At the r2SCAN level, the TiV2WN2 (010) surface (Imm2, No. 44) (film thickness 4.2 Å) shows an average nearest-neighbour interatomic distance of 1.986 Å, a height difference between the highest and lowest nuclei in the film of 2.747 Å and a minimum interatomic distance of 1.951 Å.
At the r2SCAN level, Rb2CuAuCl2Br4 (I4/mmm, No. 139) shows an a-axis lattice constant of 7.498 Å, a lattice constant c of 10.70 Å, a calculated density of 4.537 g cm⁻³, an average nearest-neighbour interatomic distance of 2.650 Å and a minimum interatomic distance of 2.161 Å.
At the r2SCAN level, Ge substituting for Al (next to 2 P and 2 Sb) in Al3P2Sb (I-4m2) (1 in 15) shows a substitution energy E_sub of 1.8 eV.
According to CAM-B3LYP, Li8O2BrCl3 (Amm2, No. 38) has a calculated electronic band gap of 9.7 eV.
At the r2SCAN level, Mn-site Co (Co_Mn) (3-fold site) in Mn23C6 (Fm-3m, No. 225) (substituted fraction x = 1/23) (remark: doubtful) shows a substitution energy E_sub of -0.1 eV.
According to PET-OMat-S (machine-learned potential), Ba2Ga6SiGe (Amm2, No. 38) has a mean atomic volume of 23 Å3/atom.
According to LDA, TiGe2 (P6222, No. 180) has a DOS within ~0.2 eV of EF of 0.449 states/eV per atom.
According to PBEsol, the RbAuTe (11-20) surface (P63/mmc, No. 194) (film thickness 7.0 Å) has a calculated smallest valence-to-conduction band gap at the same k-point of 1.401 eV.
At the PET-OMat-S (machine-learned potential) level, a neutral Ni-on-Fe antisite in CrFeNi6 (P4/mmm) (32-atom cell, from the pure elements) shows a defect formation energy of 0.4 eV.
At the HSE06 level, the PtCuAl4 (100) surface (C2/m, No. 12) (film thickness 20.2 Å) shows a calculated electronic band gap of 0.0 eV.
According to BEEF-vdW, a (001) film of MnAl2Ge (about 8 Å thick (on the ordered crystal's own axes), with Ga for the outermost Al) has a DOS within ~0.2 eV of EF of 0.726 states/eV per atom, a spin polarization ratio near the Fermi energy of -57.32 % and a max. atomic spin moment ms of 2.220 Bohr magnetons.
According to r2SCAN+SOC, CaLaPd4Ga2 (P-6m2, No. 187) has a DOS within ~0.2 eV of EF of 0.479 states/eV per atom.